Simulation summary

NaLaP₂O₇ (#62) by r2SCAN shifted to the HSE06 gap → direct optical absorption onset E_onset at 1 μm⁻¹ 7.22 eV, calculated onset energy in excess of the band gap E_g 0.08 eV, direct optical absorption onset E_onset at 10 μm⁻¹ 7.57 eV, absorption coefficient at 589 nm from direct transitions 0.00 per μm, η_max of an ideal 0.5 μm thick solar cell (direct transitions only) 0.0 %
C14H15NO (Pc) by r2SCAN+rVV10 shifted to the HSE06 gap → direct optical absorption onset E_onset at 1 μm⁻¹ 4.40 eV, calculated onset energy in excess of the band gap E_g 0.01 eV, direct optical absorption onset E_onset at 10 μm⁻¹ 4.76 eV, absorption coefficient at 589 nm from direct transitions 0.00 per μm, η_max of an ideal 0.5 μm thick solar cell (direct transitions only) 0.0 %
La₆MnSn₂S₁₄ (#143) by r2SCAN shifted to the HSE06 gap → direct optical absorption onset E_onset at 1 μm⁻¹ 2.85 eV, calculated onset energy in excess of the band gap E_g 0.15 eV, direct optical absorption onset E_onset at 10 μm⁻¹ 3.63 eV, absorption coefficient at 589 nm from direct transitions 0.00 per μm, η_max of an ideal 0.5 μm thick solar cell (direct transitions only) 5.5 %
Rb₃PaGe₂O₈ (#164) by r2SCAN shifted to the HSE06 gap → direct optical absorption onset E_onset at 1 μm⁻¹ 5.07 eV, calculated onset energy in excess of the band gap E_g 0.57 eV, direct optical absorption onset E_onset at 10 μm⁻¹ 5.58 eV, absorption coefficient at 589 nm from direct transitions 0.00 per μm, η_max of an ideal 0.5 μm thick solar cell (direct transitions only) 0.0 %